DFT results

compound & space group & case & theory & remark & d_min(Si–Si) at the defect (cell of 64 lattice sites, single k-point) [Å] \\
\hline
diamond cubic Si & Fd-3m & Bi on Si's site next to interstitial Si, charge -1, Cs symmetry & HSE06 at r2SCAN's lattice & further local modes may be missing & 2.255 \\